Calculated properties

When a freestanding HfO2 membrane with (001) faces and 6 cation layers, derived from the monoclinic P21/c polymorph (26 Å² surface cell, 2 × (one O swapped for 2 F) on each of the top and bottom faces) is calculated with r2SCAN+rVV10 (remark: not checked against measurements), the mean bond length in cation plane 1 from each surface, averaged over both sides is 2.074 Å, the mean bond length in cation plane 2 from each surface, averaged over both sides is 2.128 Å and the mean bond length in cation plane 3 from each surface, averaged over both sides is 2.126 Å.
When a free-standing (110) slab of tetragonal (P42/nmc) ZrO2 with 3 cation layers (pristine surface, indexed using lattice parameters 3.6, 3.6 and 5.2 Å) is calculated with r2SCAN+rVV10 (remark: not checked against measurements; the film left that phase as it relaxed, and what it became depends on the search), the mean bond length in cation plane 1 from each surface, averaged over both sides is 2.046 Å and the mean bond length in cation plane 2 from each surface, averaged over both sides is 2.079 Å.